{"formula": "FeVSe₂", "sg": "P4̄m2, #115", "xc": "r2SCAN+rVV10", "√⟨u²⟩ per Cartesian component for Fe at 298 K [Å]": 0.099, "√⟨u²⟩ per Cartesian component for V at 298 K [Å]": 0.096, "√⟨u²⟩ per Cartesian component for Se at 298 K [Å]": 0.103}
{"formula": "KSn(SO₄)F", "sg": "P1̄, #2", "xc": "r²SCAN", "√⟨u²⟩ per Cartesian component for K at 298 K [Å]": 0.147, "√⟨u²⟩ per Cartesian component for Sn at 298 K [Å]": 0.128, "√⟨u²⟩ per Cartesian component for S at 298 K [Å]": 0.122, "√⟨u²⟩ per Cartesian component for O at 298 K [Å]": 0.161, "√⟨u²⟩ per Cartesian component for F at 298 K [Å]": 0.143}
{"formula": "SiSe2", "sg": "I-42d", "xc": "r2SCAN+rVV10", "√⟨u²⟩ per Cartesian component for Si at 298 K [Å]": 0.097, "√⟨u²⟩ per Cartesian component for Se at 298 K [Å]": 0.110}
{"formula": "Bi2In3S7", "sg": "Cmc21", "xc": "r2SCAN+rVV10", "√⟨u²⟩ per Cartesian component for Bi at 298 K [Å]": 0.130, "√⟨u²⟩ per Cartesian component for In at 298 K [Å]": 0.137, "√⟨u²⟩ per Cartesian component for S at 298 K [Å]": 0.134}
{"formula": "YBiSe₃", "sg": "R3m, #160", "xc": "r2SCAN+rVV10", "√⟨u²⟩ per Cartesian component for Y at 298 K [Å]": 0.093, "√⟨u²⟩ per Cartesian component for Bi at 298 K [Å]": 0.109, "√⟨u²⟩ per Cartesian component for Se at 298 K [Å]": 0.099}
{"formula": "Ag2HgSnSeS3", "sg": "Cm", "xc": "r2SCAN+rVV10", "√⟨u²⟩ per Cartesian component for Ag at 298 K [Å]": 0.259, "√⟨u²⟩ per Cartesian component for Hg at 298 K [Å]": 0.204, "√⟨u²⟩ per Cartesian component for Sn at 298 K [Å]": 0.123, "√⟨u²⟩ per Cartesian component for Se at 298 K [Å]": 0.186, "√⟨u²⟩ per Cartesian component for S at 298 K [Å]": 0.161}
{"formula": "SrRuSbO₆", "sg": "P312, #149", "xc": "r²SCAN", "√⟨u²⟩ per Cartesian component for Sr at 298 K [Å]": 0.088, "√⟨u²⟩ per Cartesian component for Ru at 298 K [Å]": 0.067, "√⟨u²⟩ per Cartesian component for Sb at 298 K [Å]": 0.067, "√⟨u²⟩ per Cartesian component for O at 298 K [Å]": 0.089}
{"formula": "Si₅H₈Cl₄", "sg": "I4̄, #82", "xc": "r2SCAN+rVV10", "√⟨u²⟩ per Cartesian component for Si at 298 K [Å]": 0.149, "√⟨u²⟩ per Cartesian component for H at 298 K [Å]": 0.236, "√⟨u²⟩ per Cartesian component for Cl at 298 K [Å]": 0.174}